Simulation summary

Within r2SCAN meta-GGA, cubic Ir4Sc11 (Fm-3m, cubic) is found to have an elastic constant C11 of 172 GPa, an elastic constant C12 of 74.2 GPa and an elastic constant C44 of 29.8 GPa.
Within r2SCAN meta-GGA, tetragonal Ga3InCu4Ca2 (P-4m2, tetragonal) is found to have a gallium 4s occupation number per atom of 1.4, an occupied Ga 4s band centre relative to EF of -6.34 eV, a gallium 4p occupation number per atom of 2.8 and an occupied Ga 4p band centre relative to EF of -2.54 eV.